PW6B95-D3(BJ)//ωB97X-D3(BJ) predicts that the gas-phase insertion Pt(MeCp)(CH3)3 + SiH2 → Pt(SiH2CH3)(MeCp)(CH3)2 (remark: the same calculation in ωB97M-V missed its lab check on activation energies; a lower saddle may exist) has an enthalpy of activation at 298 K (singlet pathway, from separated reactants) of -13.5 kJ mol⁻¹.
RPBE predicts that an interstitial F solute at the [1-10] Σ11 (113) symmetric tilt grain boundary in C1 NiSi2 (1 solute atom per 0.72 nm²) (remark: not checked against measurements) has an interstitial segregation energy from bulk NiSi2 at the lowest-energy segregation site (negative if exothermic) of -2.15 eV.
HSE06 predicts that palladium at an interstitial site in anatase titanium(IV) oxide has a shortest Pd–O bond length, q = +4 of 1.94 Å, a shortest Pd–O bond length, q = +2 of 1.99 Å, a shortest Pd–O bond length, q = +1 of 2.12 Å and a shortest Pd–O bond length, q = 0 of 2.09 Å.
r2SCAN predicts that a Ga atom (bonded to 5 O; 3.94 Å from the defect) at an O vacancy holding two H (charge 0; as two H on metals; the missing O was bonded to 3 Ga; nearest metals Ga at 1.6 Å, Ga at 1.8 Å, Ga at 2.7 Å, Ga at 2.8 Å and Ga at 3.4 Å) in amorphous Ga2O3 (remark: not checked against measurements; a learned potential made the glass; with the core hole its sign may differ) has a Ga 1s BE shift (initial state only) vs. mean Ga BE of the defect-free film of 0.77 eV and an initial-state contribution to the Ga 1s binding energy shift, referenced to the same atom with no defect present of -0.15 eV.
HSE06 ΔSCF on r2SCAN+rVV10 geometries gives an Al atom (in C3H9AlNO; bonded to O and N, and to 3 N of the surface) of the adsorbed product of the step N-AlMe(OiPr)* + NH3 → N-Al(NH2)(OiPr)* + CH4 (earlier: AlMe2(OiPr) monomer binds at N-H and loses Me as CH4) on NH2/NH-terminated β-Si3N4(0001) with 6.0 NH2 nm⁻² and 6.0 NH nm⁻² (adsorption density 0.67 nm⁻²) (remark: not checked against measurements; the product may have lower forms) an Al 2p3/2 binding energy shift vs. gaseous dimethylaluminum isopropoxide (reference Al bonded to O and 2 C) of -2.02 eV.
PBEsol gives P42/nmc-phase HfO2 whose cation sites are 6.25% Y and whose O sites are 1.56% vacant, the vacancies compensating the dopant (epitaxially strained to the (001) plane of the polar phase at 0% biaxial strain, in its own lowest-energy orientation, single Hf30Y2O63 SQS) (remark: not checked against measurements; the tetragonal cell is distorted, and is tetragonal only on average) an ε_∞ (mean) of 5.05.
CCSD(T)//ωB97X-D3(BJ) gives the dissociation of an isolated MoH(CO)4 molecule into Mo(CO)4 and H⁻ upon capture of a free electron (remark: not checked against measurements) a thermodynamic threshold energy at 0 K of 0.96 eV.
r2SCAN+rVV10 predicts that lanthanum-doped Hf0.5Zr0.5O2, antipolar orthorhombic phase (Pbca), 6.25% of cation sites doped, 1.56% of oxygen sites vacant as compensation (epitaxially strained to the (001) plane of the polar phase at -2% biaxial strain, in its own lowest-energy orientation, single Hf15Zr15La2O63 SQS) (remark: not checked against measurements) has a shortest pseudocubic lattice parameter of 4.965 Å, an intermediate-length cell edge in the pseudocubic setting of 5.176 Å and a max(a_pc, b_pc, c_pc) of 5.279 Å.